First-principles data

Formula; Functional; Remark; Total magnetic moment per formula unit [μB]; Maximum local magnetic moment [μB]
orthorhombic Co2Si; r²SCAN+rVV10//rev-vdW-DF2; only collinear orders in a small cell were searched; 1.53; 1.02